{"formula": "Ta2N", "sg": "P-3m1", "case": "free-standing 0.46 nm diameter [0001] nanowire, 6 atoms per repeat, as Ta4N2", "xc": "RPBE on rescaled r2SCAN geometries", "remark": "not checked against measurements", "energy per atom relative to the bulk crystal at 0 K [eV atom⁻¹]": 1.862, "excess energy normalized by the nominal surface area at 0 K [J/m²]": 2.50}
{"formula": "W₂N", "sg": "I4₁/amd", "case": "freestanding NW (wire axis ∥ [110], D = 0.48 nm), 9 atoms per unit cell, composition W₆N₃", "xc": "PBEsol on rescaled r2SCAN geometries", "remark": "not checked against measurements; partly reconstructed from the ideal cut", "energy per atom relative to the bulk crystal at 0 K [eV atom⁻¹]": 1.808, "excess energy normalized by the nominal surface area at 0 K [J/m²]": 2.89}
{"formula": "Re", "sg": "P6₃/mmc", "case": "freestanding NW (wire axis ∥ [2-1-10], D = 1.25 nm), 23-atom repeat unit", "xc": "PBEsol on rescaled r2SCAN geometries", "remark": "not checked against measurements", "energy per atom relative to the bulk crystal at 0 K [eV atom⁻¹]": 1.047, "excess energy normalized by the nominal surface area at 0 K [J/m²]": 3.59}
{"formula": "Al3Ir", "sg": "P63/mmc", "case": "free-standing 0.56 nm diameter [10-10] nanowire, 12 atoms per repeat, as Al9Ir3", "xc": "r2SCAN meta-GGA", "remark": "not checked against measurements; partly reconstructed from the ideal cut", "energy per atom relative to the bulk crystal at 0 K [eV atom⁻¹]": 1.245, "excess energy normalized by the nominal surface area at 0 K [J/m²]": 1.83}
{"formula": "Mo3Al", "sg": "Pm-3n", "case": "free-standing 0.44 nm diameter [110] nanowire, 7 atoms per repeat, as Al2Mo5", "xc": "RPBE on rescaled r2SCAN geometries", "remark": "not checked against measurements", "E − E_bulk per atom (0 K, μ of excess atoms set to that of metallic Al) [eV atom⁻¹]": 2.178, "surface energy per nominal area at 0 K (excess atoms referenced to Al metal) [J/m²]": 2.49}
{"formula": "TaN", "sg": "Fm-3m", "case": "unsupported (100) film with a thickness of 1.32 nm, made, 6-atomic-layer-thick film", "xc": "r2SCAN meta-GGA", "remark": "not checked against measurements", "energy per atom relative to the bulk crystal at 0 K [eV atom⁻¹]": 0.051, "excess energy normalized by the nominal surface area at 0 K [J/m²]": 0.50}
{"formula": "Ni", "sg": "Fm-3m", "case": "freestanding NW (wire axis ∥ [110], D = 0.99 nm), 18-atom repeat unit", "xc": "RPBE on rescaled PBEsol geometries", "remark": "not checked against measurements", "energy per atom relative to the bulk crystal at 0 K [eV atom⁻¹]": 0.541, "excess energy normalized by the nominal surface area at 0 K [J/m²]": 1.95}
{"formula": "Co", "sg": "Fm-3m", "case": "free-standing 1 nm diameter [100] nanowire, 26 atoms per repeat", "xc": "RPBE on rescaled PBEsol geometries", "remark": "not checked against measurements", "energy per atom relative to the bulk crystal at 0 K [eV atom⁻¹]": 0.640, "excess energy normalized by the nominal surface area at 0 K [J/m²]": 2.34}